LaIrGe3 (I4mm), (100) surface, d_slab = 11.2 Å
functional: rev-vdW-DF2
electron work function: 4.1 eV

Ni2PI (Cm), (010) surface, d_slab = 7.4 Å
functional: PBE
electron work function: 5.0 eV

iridium oxide, neutral oxygen-site vacancy (V_O) in a sheet, supercell size: 36 atoms
functional: r2SCAN
remark: doubtful
electron work function: 6.7 eV

PtNiAl3, (11-20)-oriented slab, film thickness ~8 Å
functional: PBE
electron work function: 4.7 eV

nickel selenide (P4/nmm), ultrathin sheet, 2 monolayers
functional: LDA
electron work function: 5.1 eV

layered perovskite Sr2VO4, (001) surface, d_slab = 18.9 Å
functional: AM05
electron work function: 1.2 eV

titanium digermanide, (001)-oriented slab, film thickness ~11 Å
functional: LDA
electron work function: 4.2 eV

FePd (R-3m), (11-20) surface, 8.1 Å film
functional: PBEsol
electron work function: 4.3 eV